DFT results

According to r2SCAN molecular dynamics, the recoil ejection of AlF from the surface of fluorinated α-Al2O3(0001), with 15.3 bridging F per nm², then modified (O replaced by 2 F: 4.4 per nm²) (whole-group outward normal kick of AlF (shared ligands counted), surface bonds 5 Al-F + 1 F-Al, Al depth 1.17 Å below the highest atom, 1.37 nm² cell at 0 K) (remark: not checked against measurements) has an estimated asymptotic outward kinetic energy of AlF3 for an initial recoil energy of 10.09 eV of 0.38 eV, an estimated asymptotic outward kinetic energy of AlF3 for an initial recoil energy of 13.03 eV of 4.13 eV and an estimated asymptotic outward kinetic energy of AlF3 for an initial recoil energy of 21.72 eV of 9.90 eV.